DFT results

clean Ir(111), band of the C-H stretch of CH3 bonded to C (the lower in wavenumber of 2 such; one mode per cell) at the reacting site after the step Pt(MeCp)Me3 → Pt(MeCp)Me2* + Me*, 1.0 nm² cell / rev-vdW-DF2 (remark: such values missed their lab check in r2SCAN+rVV10; other bonds also changed, which the equation doesn't show; the product may have lower forms) / ω_harm 2742 cm⁻¹
adsorbate-free rutile TiO2(110), band of the skeletal bend at Ti bonded to six O (mixed with the symmetric Hf-O stretch of O bonded to Hf and two Ti; one mode per cell) at the reacting site after the step HfCl4 → HfCl3* + Cl*, 1.1 nm² cell / PBEsol (remark: such values missed their lab check in r2SCAN+rVV10; the product may have lower forms) / ω_harm 688 cm⁻¹
wurtzite AlN (space group P63mc), vacancy of N next to interstitial H, charge -1, C1 but nearly Cs symmetry, local vibrational mode: the highest of 3 / HSE06 at r2SCAN's lattice / harmonic vibrational wavenumber 2125 cm⁻¹
clean alpha-Al2O3 (0001), band of the Al-O stretch of O bonded to two Al and Hf (mixed with the Al-O stretch of O bonded to three Al and Hf; one mode per cell) at the reacting site before the step HfCl3* → HfCl2* + Cl* (earlier: HfCl4 dissociates at its bond to Cl), 1.4 nm² cell / r2SCAN+rVV10 (remark: such values missed their lab check in r2SCAN+rVV10; other bonds also changed, which the equation doesn't show; less sure, as it couples to atoms that were held) / ω_harm 740 cm⁻¹
hexagonal La2O3 (space group P-3m1), Al on La's site next to Zr on La's site, charge -1, C1 symmetry, local vibrational mode: the highest of 4 found about its light atoms, mainly a stretch of O-Al / r2SCAN (remark: its lab check passed, but had no case like this) / harmonic vibrational wavenumber 730 cm⁻¹ / ¹⁸O-labelled mode wavenumber in the harmonic approximation (label replacing one ¹⁶O at 1.77 Å from the Al of the defect) 709 cm⁻¹
wurtzite ZnO (space group P63mc), Li on Zn's site next to Si on Zn's site, charge +1, Cs symmetry, local vibrational mode: the highest of 8 found about its light atoms, mainly a stretch of O-Si / r2SCAN (remark: its lab check passed, but had no case like this; further local modes may be missing) / harmonic vibrational wavenumber 872 cm⁻¹ / harmonic wavenumber for ²⁸Si → ³⁰Si isotopic substitution at the Si atom of the defect 859 cm⁻¹ / ¹⁸O-labelled mode wavenumber in the harmonic approximation (label replacing one ¹⁶O at 1.64 Å from the Si of the defect) 850 cm⁻¹
β-Si3N4(0001) surface terminated with 6.0 NH2 and 6.0 NH per nm², band of the bend of NH bonded to two Si (the highest in wavenumber of 3 such; one mode per cell) at the reacting site after the step N-HfCl3* + NH3 → N-HfCl2(NH2)* + HCl (earlier: HfCl4 binds at N-H and loses Cl as HCl), 1.5 nm² cell / r2SCAN+rVV10 (remark: such values missed their lab check in r2SCAN+rVV10; the product may have lower forms) / ω_harm 1282 cm⁻¹ / harmonic vibrational frequency upon H-to-D isotopic substitution 1025 cm⁻¹
α-cristobalite SiO2(101) with 4.9 single silanols per nm², band of the Si-O stretch of OH bonded to Si (the higher in wavenumber of 2 such; one mode per cell) at the reacting site after the step O-H* + HfCp(NMe2)3 → O-Hf(C5H5)(NMe2)2* + HNMe2, 1.6 nm² cell / r2SCAN+rVV10 (remark: such values missed their lab check in r2SCAN+rVV10; the product may have lower forms) / ω_harm 976 cm⁻¹ / harmonic vibrational frequency upon H-to-D isotopic substitution 966 cm⁻¹
cubic diamond (C), H at an interstitial site complexed with a substitutional Mg impurity, charge 0, Cs symmetry, local vibrational mode: the highest of 2, mainly a stretch of C-H / RPBE at r2SCAN's lattice (remark: may depend on the cell's size and k-points; rough, as the stretch pulls hard on its neighbours) / harmonic vibrational wavenumber 3351 cm⁻¹
clean p(2×2)-reconstructed Ge(100) surface with asymmetric dimers, band of the C-H stretch of CH3 bonded to N (the highest in wavenumber of 3 such; 3 modes per cell) at the reacting site after the step Hf(NMe2)4 → Hf(NMe2)3* + NMe2*, 1.3 nm² cell / rev-vdW-DF2 (remark: the product may have lower forms) / harmonic band position averaged over modes with intensities as weights 2882 cm⁻¹
hydroxylated monoclinic ZrO2(001), with 7.5 bridging OH per nm², loss peak (mostly the bend of OH bonded to two Zr) in the infrared difference spectrum (after less before, reacting groups only, field normal to the surface, 20 cm-1 line width) of the step O-H* + SiMe3(NMe2) → O-SiMe3* + HNMe2, 1.1 nm² cell / r2SCAN+rVV10 (remark: such values missed their lab check in r2SCAN+rVV10; the product may have lower forms) / ω_harm 1033 cm⁻¹
3C-CSi, H at an interstitial site complexed with P on the Si site, 3C polytype, charge 0, C3v symmetry, local vibrational mode: the 3rd highest of 4 found about its light atoms, mostly of atoms other than the defect's H and P, 2-fold degenerate, in a phonon gap / r2SCAN (remark: its lab check passed, but had no case like this; the defect has a further local mode, which wasn't calculated) / harmonic vibrational wavenumber 716 cm⁻¹